Calculated properties

Compound & Case & Functional & Remark & Result \\
\hline
gas-phase electron-impact dissociative ionization e + Ge(SH)2 → Ge(SH)⁺ + SH + 2e & - & B2GP-PLYP-D3(BJ)//ωB97X-D3(BJ) & not checked against measurements & reaction threshold energy from thermochemistry at 0 K 10.56 eV \\
monoclinic (P21/c) HfO2 with Al on 3.12% of the cation sites and Ta on 3.12% of the cation sites & stress-free, one quasi-random Hf30AlTaO64 cell & DFT-HSE06 & - & mean static dielectric constant at fixed strain 17.5; smallest principal component of the clamped static dielectric tensor 14.7; intermediate principal value of the clamped static dielectric tensor 18.0; largest principal static dielectric constant at fixed strain 19.6 \\
amorphous InGaZnO4 & O atom (neighbours Ga at 1.89 Å (which has 4 O), Ga at 1.92 Å (4 O), In at 2.20 Å (5 O), Zn at 2.20 Å (5 O); 2.54 Å from the defect) at an O vacancy (charge +2; the missing O was bonded to 3 In and 1 Ga; nearest metals Ga at 2.2 Å, In at 2.2 Å, In at 2.3 Å, In at 2.6 Å and Ga at 3.4 Å), 1 eV broadening, energy scale calibrated to ZnO's measured peak & LAK with a full core hole on r2SCAN geometries & not checked against measurements; a learned potential made the glass & O K-edge absorption cross section at the 1st of 4 peaks 1.09 Mb; O K-edge XANES peak height (absolute cross section, 2nd of 4 peaks) 0.84 Mb; absolute height of the 3rd of 4 oxygen K-edge absorption peaks 0.56 Mb; O K-edge XAS peak cross-section (peak 4 of 4) 0.46 Mb \\
gaseous TaCl2(OMe)⁻ & doublet, anion of: dichloro(methoxo)tantalum & ωB97X-D3(BJ) & - & centre-to-ligand Ta–Cl distance 2.380 Å; interatomic distance d(Ta-O) 1.867 Å; ∠Cl–Ta–Cl 100 deg; smallest Cl–Ta–O bond angle 129 deg; ∠(Cl–Ta–O)_max 131 deg \\
gas-phase dissociation AlH3(PMe3) → AlH3 + PMe3 & - & PBE0-D3(BJ)//ωB97X-D3(BJ) & not checked against measurements & bond dissociation energy (BDE) at 0 K 1.25 eV \\
second intermediate in the aqueous cleavage of the Si-O bond of SiF2-O in the ring SiF2O(SiH2O)2 (a cluster model of strained SiO2) by F⁻ & 3 further explicit waters, etchant at 1 mol/L, associative path; at this point: adduct & B3LYP-D4/C-PCM & - & silicon–oxygen separation along the bond to the leaving group 1.763 Å \\
H/Si(110) (1 H on each first-layer Si) & reaction SnCl4 → SnCl3* + Cl* (opening one of the surface's Si-Si bonds), 1.25 nm² cell, gas at 10 Pa & transition-state theory on optB88-vdW//r2SCAN+rVV10 & r2SCAN+rVV10 missed its lab check on sticking probabilities; a lower path may exist; with estimated vibrations & common logarithm of the forward reaction rate coefficient (per second, from the adsorbed state) at 250 °C -7.6 \\
the reaction CH3C(CH3)NCHC* → CH3C(CH2)NCHC* + H* on Si-terminated NiSi2(111) & - & harmonic transition-state theory on rev-vdW-DF2 & this method missed its lab check on barriers & decadic logarithm of the forward rate coefficient in s⁻¹ at 200 °C 7.3; decadic logarithm of the forward rate coefficient in s⁻¹ at 300 °C 8.1; decadic logarithm of the forward rate coefficient in s⁻¹ at 400 °C 8.7; log10 k_b (s⁻¹ per site, unit coverages) at 300 °C 8.4 \\
otherwise adsorbate-free Si(001)-(2×1) capped by one monolayer of Ge & reaction PHC(CH3)3* → PC(CH3)3* + H* (decomposition of an adsorbed fragment; the group's H moves to a surface Ge atom that is three or more bonds from its site, and its P atom bonds to a surface Ge atom that is two bonds from its site) at the two atoms of one dimer (Ge-PHC(CH3)3 and Ge-H), 2.36 nm² cell & transition-state theory on r2SCAN+rVV10 & this method missed its lab check on barriers & base-10 logarithm of the barrier-crossing rate constant in s⁻¹ at 400 °C 3.6; base-10 logarithm of the barrier-crossing rate constant in s⁻¹ at 600 °C 5.7; base-10 logarithm of the barrier-crossing rate constant in s⁻¹ at 800 °C 7.1; base-10 logarithm of the barrier-crossing rate constant in s⁻¹ at 1000 °C 8.0 \\
GaAs & Ga-site K, charge -2, K relaxed off the site, no free-carrier scattering, 1e20 defects/cm³ & HSE06 (partly with r2SCAN force constants) + T-matrix and Boltzmann transport & the same calculation in r2SCAN missed its lab check on dopants that give free carriers; the defect's scattering is probably a little low; from a small supercell, whose images affect the defect strongly; rough, as an atom is too loosely held to be harmonic & average phonon-defect scattering rate at 0.5 THz 0.22 ns⁻¹; average phonon-defect scattering rate at 1 THz 12 ns⁻¹; average phonon-defect scattering rate at 1.5 THz 86 ns⁻¹; average phonon-defect scattering rate at 2 THz 110 ns⁻¹; average phonon-defect scattering rate at 3 THz 78 ns⁻¹; average phonon-defect scattering rate at 4 THz 21 ns⁻¹ \\
non-crystalline In-Zn oxide of metal composition In:Zn = 1:3 & O atom (bonded to 1 In and 4 Zn; 3.98 Å from the defect) at an O vacancy holding one H (charge +1; as H on metal; the missing O was bonded to 1 In and 3 Zn; nearest metals Zn at 1.9 Å, Zn at 2.0 Å, In at 2.3 Å, Zn at 2.4 Å and Zn at 3.1 Å) & DFT-r2SCAN & not checked against measurements; a learned potential made the glass; without the cell's charged background, about 0.2 eV higher per unit of positive charge; with the core hole its sign may differ & initial-state O 1s core-level shift (CLS) from the mean O binding energy in the defect-free film -0.13 eV; initial-state O 1s core-level binding energy shift relative to the same atom in the defect-free structure 0.01 eV \\
aqueous-phase scission of the vanadium–oxygen bond in VO(OH)2-OVO(OH)2 (a molecular model for V2O5) by the HF2⁻ ion & 3 further explicit waters, etchant at 1 mol/L, a path on which the metal first binds the new group & PBE0-D3(BJ)/SMD//B3LYP-D4 & this method missed its lab check; includes the metal's uptake of water; the metal may hold too few waters; forms with a further bridge, which can be much lower, were left out & reactant-complex free energy at 25 °C, referenced to the free reactants 2.1 kJ/mol; ΔG_TS1 referenced to the separate reactants (V–F bond making and H transfer, T = 25 °C) 33.7 kJ/mol; relative free energy ΔG of IM1 at 25 °C (bond still intact, new ligand other than water at the metal centre, separated reactants taken as zero) -19.9 kJ/mol; Gibbs energy change from the separated reactants to transition state 2 (formation of the V–F bond accompanied by hydrogen transfer) at 25 °C 10.0 kJ/mol; ΔG(IM2) relative to isolated reactants (bond unbroken, new metal-bound group other than H₂O, T = 25 °C) 6.0 kJ/mol; G_rel of the 3rd TS (V-O bond-breaking step, T = 25 °C, zero at isolated reactants) 14.5 kJ/mol \\